* HfS2 (Pnma): B3LYP computed bandgap 1.8 eV; vs experiment: HfS2 (hexagonal): band gap = 2.0 eV (indirect)
* NiSiP2 (P-4m2), biaxially strained by -0.5% in the (001) plane: PBEsol atomic volume 16 Å3/atom
* Cr6FePt5 (Immm): PET-OMat-S (machine-learned potential) E_form -0.1 eV per atom
* BaSr2MgAs2O (I4mm): PBEsol atomic volume 26 Å3/atom
* Ta7Mo (P4/mmm): SevenNet-0 (machine-learned potential) E_form -0.1 eV per atom
* SnB2O3F2 (P31m): SevenNet-0 (machine-learned potential) E_form -2.4 eV per atom
* YAlCl6 (C2): PBEsol0 computed bandgap 6.7 eV
* ZrTiGe (P-62m), at 10 GPa: vdW-DF2 DOS within ~0.2 eV of EF 0.688 states/eV per atom